reaction Rh(EtCp)(chd)(g) + 7 NH3(g) → Rh(s) + C6H6(g) + 7 HCN(g) + 25/2 H2(g), chd: 1,3-cyclohexadiene
functional: ωB97M(2) with measured sublimation enthalpies
remark: the same calculation in ωB97M-V missed its lab check
reaction enthalpy ΔH at T = 298 K: 12.54 eV

reaction Pt(CH3)2(cod)(g) + 1/2 CH3OH(g) → Pt(s) + 5 C2H2(g) + 1/2 CO(g) + 5 H2(g), cod: 1,5-cyclooctadiene
functional: ωB97M(2) with measured sublimation enthalpies
remark: the same calculation in ωB97M-V missed its lab check
reaction enthalpy ΔH at T = 298 K: 11.54 eV

WBr5(g) + 5 SiH(CH3)3(g) → W(s) + 5 SiBr(CH3)3(g) + (5/2) H2(g)
functional: CCSD(T) with measured sublimation enthalpies
reaction enthalpy ΔH at T = 298 K: -4.87 eV

reaction NiCp2(g) + HCHO(g) → Ni(s) + 2 CpH(g) + CO(g)
functional: CCSD(T) with measured sublimation enthalpies
reaction enthalpy ΔH at T = 298 K: -0.14 eV

the reaction RuCp2(g) + 5/2 AlH(CH3)2(g) → RuAl(s) + 3/2 Al(CH3)3(g) + 7/2 CH3CCH(g)
functional: ωB97M(2) with measured sublimation enthalpies and rev-vdW-DF2's formation energy of the solid
remark: the same calculation in ωB97M-V missed its lab check
reaction enthalpy ΔH at T = 298 K: 2.68 eV

reaction MoCp(CO)2(NO)(g) + 3/2 HCHO(g) → Mo(s) + 3/2 C2H2(g) + HCN(g) + 9/2 CO(g) + 2 H2(g)
functional: ωB97M(2) with measured sublimation enthalpies
remark: the same calculation in ωB97M-V missed its lab check
reaction enthalpy ΔH at T = 298 K: 4.21 eV

reaction Ni(dmap)2(g) + AlH3(N(CH3)3)(g) → NiAl(s) + 2 CH3N(CH3)CH2C(CH3)O(g) + N(CH3)3(g) + 5/2 H2(g), dmap: 1-dimethylamino-2-propoxide
functional: ωB97M(2) with measured sublimation enthalpies and rev-vdW-DF2's formation energy of the solid
remark: the same calculation in ωB97M-V missed its lab check
reaction enthalpy ΔH at T = 298 K: 0.50 eV

reaction CoCp2(g) + 20 N2O(g) → Co(s) + 10 CO2(g) + 5 H2(g) + 20 N2(g)
functional: ωB97M-V with measured sublimation enthalpies
remark: this method missed its lab check
reaction enthalpy ΔH at T = 298 K: -61.80 eV

reaction Sc(Me-amd)3(g) + SiH2Cl2(g) → ScSi(s) + 3 CH3NC(CH3)NCH2(g) + 3/2 H2(g) + 2 HCl(g), Me-amd: N,N'-dimethylacetamidinate
functional: ωB97M(2) with measured sublimation enthalpies and rev-vdW-DF2's formation energy of the solid
remark: the same calculation in ωB97M-V missed its lab check
reaction enthalpy ΔH at T = 298 K: 8.00 eV

reaction Cu(acac)2(g) + 3/2 [AlCl3]2(g) + 5/2 H2(g) → CuAl(s) + 2 Al(acac)Cl2(g) + 5 HCl(g), acac: acetylacetonate
functional: ωB97M(2) with measured sublimation enthalpies and rev-vdW-DF2's formation energy of the solid
remark: the same calculation in ωB97M-V missed its lab check
reaction enthalpy ΔH at T = 298 K: 0.98 eV

reaction Cu(hfac)(vtms)(g) + 1/2 CH3CH2OH(g) → Cu(s) + Hhfac(g) + vtms(g) + 1/2 CH3CHO(g), Hhfac: hexafluoroacetylacetone (enol), hfac: hexafluoroacetylacetonate, vtms: vinyltrimethylsilane, SiC5H12
functional: CCSD(T) with measured sublimation enthalpies
reaction enthalpy ΔH at T = 298 K: 0.80 eV

reaction Ir(EtCp)(chd)(g) + 3/4 O2(g) → Ir(s) + cyclo[C(CHCH3)CHCHCHCH](g) + C6H6(g) + 3/2 H2O(g), chd: 1,3-cyclohexadiene
functional: ωB97M(2) with measured sublimation enthalpies
remark: the same calculation in ωB97M-V missed its lab check
reaction enthalpy ΔH at T = 298 K: -2.09 eV

reaction Ni(EtCp)2(g) + 2/3 Si3H8(g) → NiSi2(s) + EtCpH(g) + cyclo[C(CHCH3)CHCHCHCH](g) + 8/3 H2(g), EtCpH: 1-ethylcyclopentadiene
functional: ωB97M(2) with measured sublimation enthalpies and rev-vdW-DF2's formation energy of the solid
remark: the same calculation in ωB97M-V missed its lab check
reaction enthalpy ΔH at T = 298 K: -0.30 eV

reaction 5 TiCpCl3(g) + 24 SiH2Cl2(g) → Ti5Si3(s) + 5 CpH(g) + 21 SiHCl3(g) + 11 H2(g)
functional: ωB97M-V with measured sublimation enthalpies and rev-vdW-DF2's formation energy of the solid
remark: this method missed its lab check
reaction enthalpy ΔH at T = 298 K: 0.10 eV

reaction Sc(Me-amd)Cp2(g) + 25/4 [AlH(CH3)2]2(g) → Al3Sc(s) + 2 AlCp(g) + 15/2 Al(CH3)3(g) + C2H4(g) + 2 HCN(g) + 13/2 H2(g) + 5/2 CH4(g), Me-amd: N,N'-dimethylacetamidinate
functional: ωB97M(2) with measured sublimation enthalpies and rev-vdW-DF2's formation energy of the solid
remark: the same calculation in ωB97M-V missed its lab check
reaction enthalpy ΔH at T = 298 K: 9.47 eV

reaction Ni(iPr-dad)2(g) + 1/2 Si2Cl6(g) + 3/2 H2(g) → NiSi(s) + 2 CH3C(CH2)NH2(g) + 2 CH2CNH(g) + 3 C2H4(g) + 3 HCl(g), iPr-dad: 1,4-diisopropyl-1,4-diazabutadiene
functional: ωB97M(2) with measured sublimation enthalpies and rev-vdW-DF2's formation energy of the solid
remark: the same calculation in ωB97M-V missed its lab check
reaction enthalpy ΔH at T = 298 K: 7.09 eV